DFT results

AlBN₂ (#156), (112̄0) slab, 4.3 Å thick film
functional: HSE
calculated bandgap: 3.1 eV